DFT results

crystal	case	method	remark	result
Si(NH2)3-NHSiH3 + H3O⁺ acid hydrolysis reaction in water (Si–N cleavage, silicon nitride cluster model)	3 further explicit waters, etchant at 1 mol/L, a second alternative to the lowest path found, associative path	ωB97M-V/SMD//B3LYP-D4	this method missed its lab check; ωB97M-V's Si-N barriers are far below those from measured etch rates	activation free energy at 25 °C (largest rise from the reactants or any earlier minimum) 76.1 kJ mol⁻¹
rearranged configuration of clean monoclinic HfO2(001) after HF adsorption at 2.8 molecules/nm²	reaction HF(g) → HF(surface, split or whole), 1.05 nm² cell	HSE06//r2SCAN+rVV10	not checked against measurements; a rebuilt layer, which a real surface needn't reach	ΔEr averaged over coverage from 0 to this value -2.20 eV; average reaction energy from 0.9 per nm² to this coverage -1.99 eV